DFT results

| Compound | Space group | System | Method | Electronic DOS in a window of about ±0.4 eV centered on the Fermi energy [states/eV per atom] |
|---|---|---|---|---|
| In2AlNSb2 | P3m1 | neutral In vacancy (3-fold site), 24-atom cell | PBEsol | 0.307 |